Calculated properties

compound	case	functional	remark	result
antipolar orthorhombic (Pbca) HfO2 with Ce on 18.8% of the cation sites	stress-free, one quasi-random Hf26Ce6O64 cell	HSE06 on r²SCAN+rVV10 geometries	not checked against measurements	highest occupied state relative to that of the ferroelectric Pca2_1 phase (anion alignment) -0.09 eV; conduction-band offset relative to the polar Pca21 phase (anion-aligned) 0.01 eV
substitutional Rh at the Ni site 4.0 Å below the Ni/Si-terminated NiSi(111) surface	cell edges b₀ < a₀ < c₀	rev-vdW-DF2	-	height of Rh relative to the top atomic plane of the clean surface -3.94 Å; shift of Rh from its lattice site 0.04 Å; Rh–Si NN distance 2.34 Å; Rh–Ni NN distance 2.70 Å; Bader charge of the rhodium atom -1.12 e; maximum displacement of the host atoms 0.09 Å
aqueous [RuBr(H2O)5]²⁺	octahedral, doublet	B3LYP-D4/C-PCM with no outer waters	-	O–H distance for the bond involving the most positive hydrogen atom 0.975 Å; zero-point vibrational energy (ZPVE) 340.3 kJ mol⁻¹; ruthenium coordination number (CN) 6
the reaction CH3CH(CH3)NCCH3* → CH3CH(CH3)NCCH2* + H* on Al/Ni-terminated NiAl(110)	-	harmonic transition-state theory on RPBE//rev-vdW-DF2	-	log10(kf/s⁻¹) at 200 °C -2.5; log10(kf/s⁻¹) at 300 °C 0.0; log10(kf/s⁻¹) at 400 °C 1.8; log₁₀(k_−1/s⁻¹), reverse step, per site with θ = 1 for each reacting adsorbate, T = 300 °C 5.3
amorphous InGaZnO_x (In/Ga/Zn molar ratio 10/1/1)	Zn atom (bonded to 4 O; 2.76 Å from the defect) at an O vacancy holding two H (charge +2; as one H on metal and a hydroxyl; the missing O was bonded to 2 In, 1 Ga and 1 Zn; nearest metals In at 2.1 Å, Zn at 2.2 Å, In at 2.2 Å, Ga at 2.4 Å and Ga at 3.7 Å)	r2SCAN	not checked against measurements; a learned potential made the glass; without the cell's charged background, about 0.2 eV higher per unit of positive charge; with the core hole its sign may differ	Zn 1s binding energy shift without final-state effects, relative to the Zn average in the defect-free film -0.03 eV; initial-state ΔBE(Zn 1s) vs. the same atom without the defect 0.20 eV
rearranged form of amorphous Si3N4 with NH2 and NH	one impact of a neutral 25 eV Ar atom, incident along the normal, on a line that passes 1.12 Å from N 4.2 Å below the top and 0.41 Å from Si 5.2 Å below the top, slab at 0 K, depths below the host's highest atom, negative above it	r²SCAN molecular dynamics	the total energy wasn't well conserved; one trajectory, not a mean; a learned potential made the glass	E_kin,proj(t = 1.2 fs) 25.01 eV; E_kin,proj(t = 7.1 fs) 24.96 eV; E_kin,proj(t = 13 fs) 24.76 eV; E_kin,proj(t = 19 fs) 24.44 eV; E_kin,proj(t = 25 fs) 24.07 eV; E_kin,proj(t = 31.1 fs) 22.76 eV
rock salt GaN with Mg on 25% of the cation sites and Si on 25% of the cation sites	stress-free, one quasi-random Ga24Mg12Si12N48 cell	r²SCAN+rVV10	-	N effective coordination number 5.2; average length of bonds to N 2.035 Å
amorphous SiC:H dielectric whose H atomic fraction is 42% (represented by Si₄₀C₄₄H₆₀)	one He atom	rev-vdW-DF2 on r²SCAN+rVV10 geometries	not checked against measurements; the glass is a bond-switching model	median permeation activation energy EP (5 cells, maximum along the most favorable pathway through the glass, measured from the free gas) 0.61 eV; median diffusion barrier over 5 cells (highest point on the lowest-barrier path through the glass, relative to the lowest-energy site) 0.64 eV